BaSrMgTaO₆ (F-43m); r2SCAN; real part of the relative permittivity at 633 nm 2.3; optical dielectric constant (imaginary part, 633 nm) 0.19
Ba₂Mg(BO₃)₂ (R-3m); r2SCAN; electron band mass 1.00 m_e